Ca2Cu2Ag [P4/mbm] | r2SCAN | real part ε_1 of the complex permittivity for 633 nm light -12 | imaginary part of the dielectric function at 633 nm 7.8
Nb5Fe4P4 [I4/m] | r2SCAN | formation energy per atom -0.8 eV per atom
Ti3Ru2Au [P4/mmm] | r2SCAN | calculated energy gap including spin-orbit interaction 0.00 eV
Bi1 Lu1 O3 [R3c] | GW (G0W0@r2SCAN) | calculated E_g (direct) 4.76 eV | QP renormalization factor Z_VBM 0.76 | quasiparticle weight at the conduction band minimum 0.82 | calculated energy gap including spin-orbit interaction 4.07 eV | calculated lowest direct energy gap with spin–orbit effects 4.20 eV